| Formula | Space group | System | Functional | Result |
|---|---|---|---|---|
| cubic MgMnRhPt | F-43m, #216 | (110) surface, 4.3 Å thick layer | PBEsol+SOC | total magnetic moment per atom 1.00 μB per atom |
| D022 NbAl₃ | - | (100) surface, 9.6 Å thick layer | PBEsol | vacuum work function 4.44 eV |